First-principles data

Pb2GeSe4 (P21/m); hybrid DFT (HSE06); average of the 11 shortest interatomic distances from the Pb site 3.469 Å